At the PET-OMAD-S (machine-learned potential) level, Cd5SeTe4 (I4/mmm) shows an E_form of -0.29 eV/atom.
At the PBE+D3(BJ) level, As2 Bi1 O10 Sb1 (P-1, #2) (remark: doubtful: it includes the strain energy of another functional's geometry) shows an E_form of -1.07 eV/atom.
According to DFT (PBEsol), Ag1 Cs1 Mo1 S4 (F-43m, #216) has an E_form of -0.47 eV/atom.
According to WC, Ca2 La1 N4 Ta1 (I-4m2, #119) (remark: doubtful: it includes the strain energy of another functional's geometry) has an E_form of -1.48 eV/atom.
According to DFT (PBEsol), Al1 Pd3 (Pm-3m, #221) has an E_form of -0.62 eV/atom.
According to DFT (PBE), Hf1 Si8 Ti4 Zr3 (Pmm2, #25) has an E_form of -0.51 eV/atom.
According to SevenNet-0 (machine-learned potential), As1 Ga2 Sb1 (P3m1, #156) has an E_form of -0.22 eV/atom.
As measured, Rb2S (Fm-3m) has a formation enthalpy of -83.2 kcal/mol (298 K). At the DFT (PBEsol) level, Ni2In-type Rb2S shows an E_form of -0.97 eV/atom.
According to SCAN, Ba2 O6 Sc1 Ta1 (P4/mmm, #123) (ordered, space group P4/mmm, 67% unlike pairs) (remark: doubtful: it includes the strain energy of another functional's geometry) has an E_form of -3.53 eV/atom.
According to DFT (PBEsol), Ba3 O9 Ti2 Zr1 (Cmm2, #35) has an E_form of -3.28 eV/atom.
At the PET-OMAD-S (machine-learned potential) level, InGaN2 (P-6m2) shows an E_form of -0.01 eV/atom.
According to MACE-MPA-0+D3(BJ) (machine-learned potential), Al3 In1 O6 (R-3, #148) has an E_form of -2.82 eV/atom.
At the SevenNet-l3i5 (machine-learned potential) level, KLiTa2O6 (R3) shows an E_form of -2.64 eV/atom.
According to DFT (PBEsol), Ge3 O8 Sn1 (C2, #5) has an E_form of -1.62 eV/atom.
According to WC, In2GaSbAs2 (Imm2) has an E_form of -0.19 eV/atom.
At the DFT (r2SCAN) level, Al1 N4 Sc2 Y1 (R-3m, #166) shows an E_form of -1.85 eV/atom.